{"compound": "orthorhombic Y4GaSbS9", "space_group": "Aea2, no. 41", "method": "r²SCAN shifted to the HSE06 gap", "direct absorption edge (α = 1 μm⁻¹) [eV]": 3.21, "theoretical absorption onset relative to the band gap [eV]": 0.05, "direct absorption edge (α = 10 μm⁻¹) [eV]": 3.40, "α_direct at λ = 589 nm [per μm]": 0.00, "ideal solar cell efficiency for a 0.5 μm thick absorber with direct absorption only [%]": 2.7}
{"compound": "monoclinic C8H18N2O9", "space_group": "P2/c, no. 13", "method": "r²SCAN+rVV10 shifted to the HSE06 gap", "direct absorption edge (α = 1 μm⁻¹) [eV]": 6.89, "theoretical absorption onset relative to the band gap [eV]": 0.17, "direct absorption edge (α = 10 μm⁻¹) [eV]": 7.66, "α_direct at λ = 589 nm [per μm]": 0.00, "ideal solar cell efficiency for a 0.5 μm thick absorber with direct absorption only [%]": 0.0}
{"compound": "tetragonal KLiZnS2", "space_group": "I-4m2, no. 119", "method": "r²SCAN shifted to the HSE06 gap", "direct absorption edge (α = 1 μm⁻¹) [eV]": 3.76, "theoretical absorption onset relative to the band gap [eV]": 0.08, "direct absorption edge (α = 10 μm⁻¹) [eV]": 4.45, "α_direct at λ = 589 nm [per μm]": 0.00, "ideal solar cell efficiency for a 0.5 μm thick absorber with direct absorption only [%]": 0.4}
{"compound": "triclinic C13H9Cl2N5O2S", "space_group": "P-1, no. 2", "method": "r²SCAN+rVV10 shifted to the HSE06 gap", "direct absorption edge (α = 1 μm⁻¹) [eV]": 4.58, "theoretical absorption onset relative to the band gap [eV]": 0.06, "direct absorption edge (α = 10 μm⁻¹) [eV]": 4.76, "α_direct at λ = 589 nm [per μm]": 0.00, "ideal solar cell efficiency for a 0.5 μm thick absorber with direct absorption only [%]": 0.0}
{"compound": "rhombohedral Rb4VF6", "space_group": "R-3c, no. 167", "method": "r²SCAN+U shifted to the HSE06 gap", "direct absorption edge (α = 1 μm⁻¹) [eV]": 4.09, "theoretical absorption onset relative to the band gap [eV]": 1.34, "direct absorption edge (α = 10 μm⁻¹) [eV]": 8.25, "α_direct at λ = 589 nm [per μm]": 0.00, "ideal solar cell efficiency for a 0.5 μm thick absorber with direct absorption only [%]": 0.2}
{"compound": "YMn2AlO2(BO3)2", "space_group": "Pc", "method": "r²SCAN+U shifted to the HSE06 gap", "direct absorption edge (α = 1 μm⁻¹) [eV]": 5.17, "theoretical absorption onset relative to the band gap [eV]": 1.00, "direct absorption edge (α = 10 μm⁻¹) [eV]": 6.62, "α_direct at λ = 589 nm [per μm]": 0.00, "ideal solar cell efficiency for a 0.5 μm thick absorber with direct absorption only [%]": 0.0}
{"compound": "triclinic C16H24B2P2", "space_group": "P-1, no. 2", "method": "r²SCAN+rVV10 shifted to the HSE06 gap", "direct absorption edge (α = 1 μm⁻¹) [eV]": 5.18, "theoretical absorption onset relative to the band gap [eV]": 0.18, "direct absorption edge (α = 10 μm⁻¹) [eV]": 5.40, "α_direct at λ = 589 nm [per μm]": 0.00, "ideal solar cell efficiency for a 0.5 μm thick absorber with direct absorption only [%]": 0.0}
{"compound": "Na2Sb2(C2O4)F6", "space_group": "C2/c", "method": "r²SCAN shifted to the HSE06 gap", "direct absorption edge (α = 1 μm⁻¹) [eV]": 4.90, "theoretical absorption onset relative to the band gap [eV]": 0.26, "direct absorption edge (α = 10 μm⁻¹) [eV]": 6.13, "α_direct at λ = 589 nm [per μm]": 0.00, "ideal solar cell efficiency for a 0.5 μm thick absorber with direct absorption only [%]": 0.0}
{"compound": "hexagonal FrCmO2", "space_group": "P63/mmc, no. 194", "method": "r²SCAN shifted to the HSE06 gap", "direct absorption edge (α = 1 μm⁻¹) [eV]": 3.44, "theoretical absorption onset relative to the band gap [eV]": 0.12, "direct absorption edge (α = 10 μm⁻¹) [eV]": 4.41, "α_direct at λ = 589 nm [per μm]": 0.00, "ideal solar cell efficiency for a 0.5 μm thick absorber with direct absorption only [%]": 1.6}
{"compound": "orthorhombic MgSn2O5", "space_group": "Cmcm, no. 63", "method": "r²SCAN shifted to the HSE06 gap", "direct absorption edge (α = 1 μm⁻¹) [eV]": 4.32, "theoretical absorption onset relative to the band gap [eV]": 0.72, "direct absorption edge (α = 10 μm⁻¹) [eV]": 4.87, "α_direct at λ = 589 nm [per μm]": 0.00, "ideal solar cell efficiency for a 0.5 μm thick absorber with direct absorption only [%]": 0.1}
{"compound": "monoclinic CsCeF5", "space_group": "P21/c, no. 14", "method": "r²SCAN shifted to the HSE06 gap", "direct absorption edge (α = 1 μm⁻¹) [eV]": 4.61, "theoretical absorption onset relative to the band gap [eV]": 0.09, "direct absorption edge (α = 10 μm⁻¹) [eV]": 4.71, "α_direct at λ = 589 nm [per μm]": 0.00, "ideal solar cell efficiency for a 0.5 μm thick absorber with direct absorption only [%]": 0.0}
{"compound": "triclinic C9H21CuIN3", "space_group": "P-1, no. 2", "method": "r²SCAN+rVV10 shifted to the HSE06 gap", "direct absorption edge (α = 1 μm⁻¹) [eV]": 4.74, "theoretical absorption onset relative to the band gap [eV]": 0.54, "direct absorption edge (α = 10 μm⁻¹) [eV]": 4.85, "α_direct at λ = 589 nm [per μm]": 0.00, "ideal solar cell efficiency for a 0.5 μm thick absorber with direct absorption only [%]": 0.0}
{"compound": "rhombohedral Ba2AgO2F", "space_group": "R-3m, no. 166", "method": "r²SCAN shifted to the HSE06 gap", "direct absorption edge (α = 1 μm⁻¹) [eV]": 4.16, "theoretical absorption onset relative to the band gap [eV]": 0.08, "direct absorption edge (α = 10 μm⁻¹) [eV]": 4.25, "α_direct at λ = 589 nm [per μm]": 0.00, "ideal solar cell efficiency for a 0.5 μm thick absorber with direct absorption only [%]": 0.0}
{"compound": "orthorhombic LuSBr", "space_group": "Pmmn, no. 59", "method": "r²SCAN+rVV10 shifted to the HSE06 gap", "direct absorption edge (α = 1 μm⁻¹) [eV]": 4.49, "theoretical absorption onset relative to the band gap [eV]": 0.70, "direct absorption edge (α = 10 μm⁻¹) [eV]": 4.55, "α_direct at λ = 589 nm [per μm]": 0.00, "ideal solar cell efficiency for a 0.5 μm thick absorber with direct absorption only [%]": 0.0}
{"compound": "orthorhombic Rb4AtBr3", "space_group": "Cmmm, no. 65", "method": "r²SCAN shifted to the HSE06 gap + SOC", "direct absorption edge (α = 1 μm⁻¹) [eV]": 3.96, "theoretical absorption onset relative to the band gap [eV]": 0.19, "direct absorption edge (α = 10 μm⁻¹) [eV]": 5.32, "α_direct at λ = 589 nm [per μm]": 0.00, "ideal solar cell efficiency for a 0.5 μm thick absorber with direct absorption only [%]": 0.1}
{"compound": "monoclinic Pb3(SeO3)2Cl2", "space_group": "C2/c, no. 15", "method": "r²SCAN shifted to the HSE06 gap + SOC", "direct absorption edge (α = 1 μm⁻¹) [eV]": 3.82, "theoretical absorption onset relative to the band gap [eV]": 0.08, "direct absorption edge (α = 10 μm⁻¹) [eV]": 4.33, "α_direct at λ = 589 nm [per μm]": 0.00, "ideal solar cell efficiency for a 0.5 μm thick absorber with direct absorption only [%]": 0.3}
{"compound": "orthorhombic SiO2 (silica)", "space_group": "C2221, no. 20", "method": "r²SCAN shifted to the HSE06 gap", "direct absorption edge (α = 1 μm⁻¹) [eV]": 9.21, "theoretical absorption onset relative to the band gap [eV]": 1.73, "direct absorption edge (α = 10 μm⁻¹) [eV]": 9.56, "α_direct at λ = 589 nm [per μm]": 0.00, "ideal solar cell efficiency for a 0.5 μm thick absorber with direct absorption only [%]": 0.0}
{"compound": "RbOH", "space_group": "Cmc21", "method": "r²SCAN shifted to the HSE06 gap", "direct absorption edge (α = 1 μm⁻¹) [eV]": 5.59, "theoretical absorption onset relative to the band gap [eV]": 0.27, "direct absorption edge (α = 10 μm⁻¹) [eV]": 6.74, "α_direct at λ = 589 nm [per μm]": 0.00, "ideal solar cell efficiency for a 0.5 μm thick absorber with direct absorption only [%]": 0.0}
{"compound": "monoclinic CaMnGe2O7", "space_group": "C2, no. 5", "method": "r²SCAN+U shifted to the HSE06 gap", "direct absorption edge (α = 1 μm⁻¹) [eV]": 2.97, "theoretical absorption onset relative to the band gap [eV]": 0.27, "direct absorption edge (α = 10 μm⁻¹) [eV]": 3.63, "α_direct at λ = 589 nm [per μm]": 0.00, "ideal solar cell efficiency for a 0.5 μm thick absorber with direct absorption only [%]": 4.7}
{"compound": "triclinic K2U3O8(IO3)4", "space_group": "P-1, no. 2", "method": "r²SCAN shifted to the HSE06 gap + SOC", "direct absorption edge (α = 1 μm⁻¹) [eV]": 3.70, "theoretical absorption onset relative to the band gap [eV]": 0.09, "direct absorption edge (α = 10 μm⁻¹) [eV]": 4.35, "α_direct at λ = 589 nm [per μm]": 0.00, "ideal solar cell efficiency for a 0.5 μm thick absorber with direct absorption only [%]": 0.4}
{"compound": "rhombohedral Mn3PdO8", "space_group": "R-3m, no. 166", "method": "r²SCAN+U+rVV10 shifted to the HSE06 gap", "direct absorption edge (α = 1 μm⁻¹) [eV]": 3.27, "theoretical absorption onset relative to the band gap [eV]": 0.24, "direct absorption edge (α = 10 μm⁻¹) [eV]": 3.72, "α_direct at λ = 589 nm [per μm]": 0.00, "ideal solar cell efficiency for a 0.5 μm thick absorber with direct absorption only [%]": 2.5}
{"compound": "triclinic C10H24Ga2I6P2", "space_group": "P-1, no. 2", "method": "r²SCAN+rVV10 shifted to the HSE06 gap", "direct absorption edge (α = 1 μm⁻¹) [eV]": 4.34, "theoretical absorption onset relative to the band gap [eV]": 0.07, "direct absorption edge (α = 10 μm⁻¹) [eV]": 4.45, "α_direct at λ = 589 nm [per μm]": 0.00, "ideal solar cell efficiency for a 0.5 μm thick absorber with direct absorption only [%]": 0.0}
{"compound": "monoclinic ZrF4 (zirconium tetrafluoride)", "space_group": "C2/c, no. 15", "method": "r²SCAN shifted to the HSE06 gap", "direct absorption edge (α = 1 μm⁻¹) [eV]": 7.67, "theoretical absorption onset relative to the band gap [eV]": 0.62, "direct absorption edge (α = 10 μm⁻¹) [eV]": 8.27, "α_direct at λ = 589 nm [per μm]": 0.00, "ideal solar cell efficiency for a 0.5 μm thick absorber with direct absorption only [%]": 0.0}
{"compound": "Li5HF4", "space_group": "R-3m", "method": "r²SCAN shifted to the HSE06 gap", "direct absorption edge (α = 1 μm⁻¹) [eV]": 7.08, "theoretical absorption onset relative to the band gap [eV]": 0.58, "direct absorption edge (α = 10 μm⁻¹) [eV]": 7.08, "α_direct at λ = 589 nm [per μm]": 0.00, "ideal solar cell efficiency for a 0.5 μm thick absorber with direct absorption only [%]": 0.0}